Formula & Symmetry & Case & Method & Result \\
\hline
TiNbRu$_2$ & P4/mmm & sheared by +2.4% between the [110] and [001] axes & PBE+rVV10L & electronic DOS in a window of about ±0.2 eV centered on the Fermi energy 0.801 states/eV per atom; average Fermi velocity 3.261 10⁵ m/s \\
LiLaPbP2 & Pmmm & - & PBE+D3(BJ) & electronic DOS in a window of about ±0.2 eV centered on the Fermi energy 0.297 states/eV per atom \\
Ni$_4$AgAuSn$_2$ & R3m & - & r2SCAN meta-GGA & electronic DOS in a window of about ±0.2 eV centered on the Fermi energy 0.554 states/eV per atom \\
AuAg$_2$PdIn & R3m & under biaxial strain of -3.6% in the (0001) plane & DFT (PBEsol) & electronic DOS in a window of about ±0.2 eV centered on the Fermi energy 0.315 states/eV per atom; E$_{strained}$ − E$_{unstrained}$ 23.66 meV atom⁻¹; avg. in-plane stress (+ = tension) -6.793 GPa \\